Simulation summary

PBEsol run on NiZrMg₁₄ [P-6m2], neutral Mg monovacancy (next to 12 Mg), 32-atom cell finished: density of electronic states g(E) within roughly 0.4 eV on either side of the Fermi level = 0.553 states/eV per atom
r²SCAN run on Cr₄TaTi [F-43m], neutral antisite Ti on the Cr sublattice, 24-atom cell finished: density of electronic states g(E) within roughly 0.4 eV on either side of the Fermi level = 0.566 states/eV per atom
PBEsol run on MnCuBaSe₃ [Cmcm], neutral native Mn interstitial, 36-atom cell finished: density of electronic states g(E) within roughly 0.4 eV on either side of the Fermi level = 0.327 states/eV per atom, spin polarization near the Fermi level = 79.24 %, total magnetization of the cell = 31 μB, largest single-site spin moment (m_max) = 3.977 μB
r²SCAN+rVV10 run on Pt₆MnMg₅ [Immm], neutral antisite Pt on the Mg sublattice (site 3 of 3), 24-atom cell finished: density of electronic states g(E) within roughly 0.4 eV on either side of the Fermi level = 0.283 states/eV per atom, spin polarization near the Fermi level = 2.17 %, total magnetization of the cell = 9.29 μB, largest single-site spin moment (m_max) = 4.184 μB
PBEsol run on Cu₃Ir₄O₁₂ [Im-3], neutral antisite Cu on the Ir sublattice, 38-atom cell finished: density of electronic states g(E) within roughly 0.4 eV on either side of the Fermi level = 0.715 states/eV per atom
r²SCAN run on ZnPd₅Hf [P4/mmm], neutral Pd monovacancy (12-fold site), 28-atom cell finished: density of electronic states g(E) within roughly 0.4 eV on either side of the Fermi level = 0.398 states/eV per atom
r²SCAN run on Ca2Mg3Zn [R-3m], Au substituting for Zn, 1 in 4 finished: density of electronic states g(E) within roughly 0.4 eV on either side of the Fermi level = 0.603 states/eV per atom
PBEsol run on Ni₈RhTa₂ [P-1] (remark: doubtful: the average over energy may be far from the value at the Fermi level itself, and can even change the other way) finished: density of electronic states g(E) within roughly 0.4 eV on either side of the Fermi level = 1.027 states/eV per atom
r²SCAN+SOC run on Ga₂Mo₂C [P6₃/mmc], substitutional Ir on the Mo site, 1 in 16 finished: density of electronic states g(E) within roughly 0.4 eV on either side of the Fermi level = 0.390 states/eV per atom
r²SCAN run on GaY₈Te₄S₃ [R-3m], substitutional P on the Te site (site 1 of 2), 1 in 8 finished: density of electronic states g(E) within roughly 0.4 eV on either side of the Fermi level = 0.358 states/eV per atom
r²SCAN run on FeMnLaSi₂ [I-4m2], neutral antisite Fe on the Si sublattice, 25-atom cell finished: density of electronic states g(E) within roughly 0.4 eV on either side of the Fermi level = 0.696 states/eV per atom, spin polarization near the Fermi level = -29.91 %, total magnetization of the cell = 31.86 μB, largest single-site spin moment (m_max) = 3.514 μB
HSE06 run on copper germanium selenide [P31m], neutral Se monovacancy (next to 2 Cu and 2 Ge), 36-atom cell finished: density of electronic states g(E) within roughly 0.4 eV on either side of the Fermi level = 0.197 states/eV per atom
HSE06 run on Ti₄CP₂N [P-3m1], substitutional S on the P site, 1 in 8 finished: density of electronic states g(E) within roughly 0.4 eV on either side of the Fermi level = 0.286 states/eV per atom
HSE06 run on SnGe₄ [Cm], neutral Ge monovacancy (site 3 of 8), 30-atom cell (remark: doubtful: a label or description may not fit the structure that was computed) finished: density of electronic states g(E) within roughly 0.4 eV on either side of the Fermi level = 0.180 states/eV per atom
r²SCAN+rVV10 run on CV₂ [P-3m1], substitutional Bi on the vanadium site, 1 in 18 finished: density of electronic states g(E) within roughly 0.4 eV on either side of the Fermi level = 0.506 states/eV per atom
r²SCAN run on La2FeIn8 [P4/mmm], Mn substituting for Fe, 1 in 4 (remark: not the ground state) finished: density of electronic states g(E) within roughly 0.4 eV on either side of the Fermi level = 0.495 states/eV per atom, spin polarization near the Fermi level = -13.27 %, total magnetization of the cell = 10.93 μB, largest single-site spin moment (m_max) = 3.946 μB
SCAN+rVV10 run on In₂AuPd₉ [P4/mmm], neutral In monovacancy, 24-atom cell finished: density of electronic states g(E) within roughly 0.4 eV on either side of the Fermi level = 0.909 states/eV per atom
HISS run on Sc₈C₃O [R-3m], substitutional Ti on the Sc site (next to 3 C), 1 in 16 finished: density of electronic states g(E) within roughly 0.4 eV on either side of the Fermi level = 0.460 states/eV per atom
r²SCAN run on Al₃Co₂Si [Fd-3m], neutral antisite Al on the Si sublattice, 24-atom cell finished: density of electronic states g(E) within roughly 0.4 eV on either side of the Fermi level = 0.272 states/eV per atom
vdW-DF2 run on TaCs₂Br₂I₄ [C2/m], substitutional Ba on the Cs site, 1 in 8 finished: density of electronic states g(E) within roughly 0.4 eV on either side of the Fermi level = 0.785 states/eV per atom
PBEsol run on TaRh3Co3Al [Amm2] finished: density of electronic states g(E) within roughly 0.4 eV on either side of the Fermi level = 1.160 states/eV per atom
HSE06 run on Bi₂AlGa [R3m], substitutional Sb on the Bi site (next to 3 Al and 1 Ga), 1 in 14 finished: density of electronic states g(E) within roughly 0.4 eV on either side of the Fermi level = 0.049 states/eV per atom
r²SCAN run on TiW₂HfO₈ [Cmm2], substitutional H on the O site (site 1 of 4), 6.25% H finished: density of electronic states g(E) within roughly 0.4 eV on either side of the Fermi level = 0.327 states/eV per atom
HSE06 run on NiHf₂P [P-1] finished: density of electronic states g(E) within roughly 0.4 eV on either side of the Fermi level = 0.419 states/eV per atom